DFT results

tetragonal SnAg$_{2}$BeS$_{4}$ [I-42m], (100)-oriented surface, thickness t = 7.9 Å | r2SCAN+SOC (remark: doubtful: it includes the strain energy of another functional's geometry) | surface energy 0.79 J/m2
orthorhombic InTi$_{5}$ [Cmmm], (010)-oriented surface, thickness t = 12.5 Å | HSE12s (remark: doubtful: it includes the strain energy of another functional's geometry) | surface energy 2.32 J/m2
rhombohedral Al$_{2}$GaB$_{2}$As$_{5}$ [R3m], (11-20)-oriented surface, thickness t = 7.5 Å | r2SCAN+D4 | surface energy 0.73 J/m2
NdSeF [P4/nmm], (100) surface, 6.0 Å film | PET-OMat-S (machine-learned potential) | surface energy 0.71 J/m2
Pt5In2 [Cccm], (110) surface, 11.9 Å film | PBEsol | surface energy 1.41 J/m2
In3Al2N3P2 [Cm], (010) surface, 7.2 Å film | PBEsol | surface energy 0.90 J/m2
tetragonal PbSr$_{3}$Te$_{4}$ [P4/mmm], (110)-oriented surface, thickness t = 16.4 Å | LDA (remark: doubtful: it includes the strain energy of another functional's geometry) | surface energy 0.41 J/m2
SrCuCo2F8 [Cmmm], (010) surface, 10.8 Å film | r2SCAN+rVV10 | surface energy 0.51 J/m2